With rev-vdW-DF2, we obtain for C2H5 on the (111) surface of platinum a smallest bond length between C of the adsorbate and Pt of the surface of 2.09 Å, a r_max(C–H), adsorbate-internal bonds of 1.11 Å and a C–C bond distance in the adsorbate of 1.51 Å.